formula & space group & method & remark & result \\
\hline
Sc6FeAs2 & P-62m & r2SCAN+rVV10 & - & largest local moment 2.21 Bohr magnetons; μ0M 0.04 T; magnitude of the spin polarization at the Fermi level 38 %; energy of the lowest non-ferromagnetic order relative to the ferromagnetic state 9 meV per magnetic atom \\
Gd3GaO6 & Cmc21 & r²SCAN & the magnetic order is undecided & largest local moment 6.86 Bohr magnetons; μ0M 0.00 T; energy of the lowest non-ferromagnetic order relative to the ferromagnetic state -4 meV per magnetic atom \\
Y3Sn & P42/n & r²SCAN & - & largest local moment 0.21 Bohr magnetons; μ0M 0.00 T; magnitude of the spin polarization at the Fermi level 0.00 %; energy of the lowest non-ferromagnetic order relative to the ferromagnetic state -8 meV per magnetic atom \\
GdIr & Cmcm & r²SCAN & the magnetic order is undecided & largest local moment 7.06 Bohr magnetons; μ0M 0.00 T; magnitude of the spin polarization at the Fermi level 0.00 %; energy of the lowest non-ferromagnetic order relative to the ferromagnetic state -3 meV per magnetic atom \\
TaNiAl & Amm2 & r²SCAN & the magnetic order is undecided & largest local moment 0.43 Bohr magnetons; μ0M 0.00 T; magnitude of the spin polarization at the Fermi level 0.00 %; energy of the lowest non-ferromagnetic order relative to the ferromagnetic state 0.0 meV per magnetic atom \\
Y3MoO6 & R-3 & HSE & - & largest local moment 1.76 Bohr magnetons; μ0M 0.00 T; energy of the lowest non-ferromagnetic order relative to the ferromagnetic state -2 meV per magnetic atom \\
Ba2NbS4 & I4/mmm & r²SCAN & - & largest local moment 0.35 Bohr magnetons; μ0M 0.00 T; magnitude of the spin polarization at the Fermi level 0.00 %; energy of the lowest non-ferromagnetic order relative to the ferromagnetic state -5 meV per magnetic atom \\
SrRuO4 & P2/c & r²SCAN & - & largest local moment 0.78 Bohr magnetons; μ0M 0.00 T; energy of the lowest non-ferromagnetic order relative to the ferromagnetic state -38 meV per magnetic atom \\
MgMn5O8 & I-4m2 & r2SCAN+rVV10 & the magnetic order is undecided & largest local moment 3.89 Bohr magnetons; μ0M 0.38 T; energy of the lowest non-ferromagnetic order relative to the ferromagnetic state -78 meV per magnetic atom \\
MnGa2 & P-1 & r2SCAN+rVV10 & - & largest local moment 3.44 Bohr magnetons; μ0M 0.00 T; magnitude of the spin polarization at the Fermi level 0.00 %; energy of the lowest non-ferromagnetic order relative to the ferromagnetic state -175 meV per magnetic atom \\
UNi4Pt & F-43m & r²SCAN & - & largest local moment 0.80 Bohr magnetons; μ0M 0.02 T; magnitude of the spin polarization at the Fermi level 67 % \\
Ba2Ir3O8 & C2/m & r²SCAN & - & largest local moment 0.29 Bohr magnetons; μ0M 0.00 T \\
Ba3IrN3 & P63/m & r²SCAN & - & largest local moment 0.18 Bohr magnetons; μ0M 0.00 T; magnitude of the spin polarization at the Fermi level 0.00 %; energy of the lowest non-ferromagnetic order relative to the ferromagnetic state -21 meV per magnetic atom \\
NaPdF3 & P-1 & r²SCAN & - & largest local moment 1.35 Bohr magnetons; μ0M 0.00 T; energy of the lowest non-ferromagnetic order relative to the ferromagnetic state -12 meV per magnetic atom \\
MnNi5 & Cmmm & r²SCAN & - & largest local moment 3.54 Bohr magnetons; μ0M 1.24 T; magnitude of the spin polarization at the Fermi level 49 %; energy of the lowest non-ferromagnetic order relative to the ferromagnetic state 54 meV per magnetic atom \\
VMn2Ge3 & Cmmm & r²SCAN & - & largest local moment 2.70 Bohr magnetons; μ0M 0.42 T; magnitude of the spin polarization at the Fermi level 33 % \\